DFT results

| Compound | Theory | Remark | Reaction enthalpy at 298 K [kJ/mol] | Gibbs energy of reaction at 100 °C and 1 bar [kJ/mol] | Gibbs energy of reaction at 200 °C and 1 bar [kJ/mol] | Gibbs energy of reaction at 300 °C and 1 bar [kJ/mol] | Gibbs energy of reaction at 400 °C and 1 bar [kJ/mol] |
|---|---|---|---|---|---|---|---|
| gas-phase ligand-exchange reaction RhF6 + Al(CH3)3 → Rh(CH3)F5 + Al(CH3)2F | ωB97M-V//ωB97X-D3(BJ) | not checked against measurements; a species has a lower, rearranged form; a species is a high-lying quartet, not what would really form | -291.1 | -306.8 | -311.1 | -315.5 | -319.9 |